Computed values

transition-state theory on optB88-vdW//r²SCAN+rVV10 gives the reaction HfCp(NMe2)3 → C11H22HfN3* + H* (by C-H scission; HfCp(NMe2)3 = (cyclopentadienyl)tris(dimethylamido)hafnium) at a full inhibitor layer of methanesulfonic acid (bound by MeSO3H → CH3SO3* + ½ H2; 5.7 per nm²), less one molecule per cell, on clean Ru(0001) surface (10 Pa gas pressure, 1.57 nm² cell) (remark: not checked against measurements; the inhibitors move aside, over an unknown barrier; with estimated vibrations) an Arrhenius activation energy referenced to the adsorbed state at 250 °C of 0.82 eV, a log10(k/s⁻¹) from the adsorbed state at 250 °C of 0.4 and a lg of the reactive collision probability at the surface at 250 °C of -11.4. transition-state theory on optB88-vdW//r²SCAN+rVV10 gives the reaction O-H* + Hf(OiPr)4 → O-Hf(OiPr)3* + iPrOH (Hf(OiPr)4 = tetraisopropoxohafnium) on β-Si3N4(0001) with surface group densities of 6.0 nm⁻² (OH) and 6.0 nm⁻² (NH) (10 Pa gas pressure, 1.50 nm² cell) (remark: r2SCAN+rVV10 missed its lab check on sticking probabilities; the slab has a lower form) an Arrhenius activation energy referenced to the adsorbed state at 250 °C of 0.32 eV, a log10(k/s⁻¹) from the adsorbed state at 250 °C of 9.7, a log10 of the reverse rate constant in s⁻¹ at 250 °C of 10.5 and a lg of the reactive collision probability at the surface at 250 °C of 0.0. transition-state theory on rev-vdW-DF2//r²SCAN+rVV10 gives the reaction O-H* + Ru(C6H6)(chd) → O-Ru(C6H6)(chd·H)* (Ru(C6H6)(chd) = (benzene)(1,3-cyclohexadiene)ruthenium) at a full inhibitor layer of bis(dimethylamino)dimethylsilane (bound by SiMe2(NMe2)2 + H* → SiC4H12N* + C2H7N; 0.7 per nm²) on methylated amorphous SiO2 (a model of SiOCH), with 2.8 Si-CH3 and 1.4 OH per nm² (1.45 nm² cell, gas at 10 Pa) (remark: not checked against measurements; a spectator ligand has slipped on or left its metal; one patch of a glass that a learned potential made; the slab may have a lower form; with estimated vibrations) an Arrhenius activation energy referenced to the adsorbed state at 250 °C of 2.16 eV, a log10(k/s⁻¹) from the adsorbed state at 250 °C of -9.3, a log10 of the reverse rate constant in s⁻¹ at 250 °C of -1.7 and a lg of the reactive collision probability at the surface at 250 °C of -22.4. transition-state theory on r²SCAN+rVV10 gives the reaction [C4H9S]* + Hf(MeCp)2Me2 → Me* + [C4H9S]Hf(MeCp)2Me (Hf(MeCp)2Me2 = dimethylbis(methylcyclopentadienyl)hafnium) at a full inhibitor layer of butanethiol (bound by BuSH + OH* → C4H9S* + H2O; 3.3 per nm²) on amorphous HfO2 with 6.7 OH per nm² (1.19 nm² cell, gas at 10 Pa) (remark: not checked against measurements; an unconfirmed saddle; one patch of a glass that a learned potential made; with estimated vibrations) an Arrhenius activation energy referenced to the adsorbed state at 250 °C of 1.42 eV, a base-10 logarithm of the Arrhenius A factor for reaction from the adsorbed precursor state in s⁻¹ at 250 °C of 10.9, a log10(k/s⁻¹) from the adsorbed state at 250 °C of -2.8 and a lg of the reactive collision probability at the surface at 250 °C of -14.5.